Calculated properties

Sc₆FeRu₈Sn₃ (Cm), middle dopant pair by r²SCAN => shortest distance between the two Fe atoms 4.507 Å
Pt₄In₇Fe (Amm2), middle dopant pair by r²SCAN => shortest distance between the two Fe atoms 4.472 Å
Ti₉Fe₂Au₁₆ (I4/mmm), closely spaced dopants by r²SCAN (remark: doubtful) => shortest distance between the two Fe atoms 2.832 Å